- trigonal AlGa5Sb6 (space group No. 156), neutral interstitial aluminum (Al_{i}), 36-atom simulation cell, with respect to the elemental phases: r2SCAN meta-GGA formation energy 2.53 eV
- hexagonal Sn5Ba (space group No. 191), germanium-on-tin substitution (Ge_{Sn}) (4-fold site), Ge doping level: 20%: AM05 density of states within about 0.4 eV of the Fermi level 0.469 states/eV per atom
- orthorhombic Mo3V (space group No. 65): PET-OMAD-S (machine-learned potential) bulk modulus 239 GPa
- rucklidgeite (Bi2PbTe4) (space group No. 166), two-dimensional structure, layer number N = 1: rev-vdW-DF2 electron affinity 4.57 eV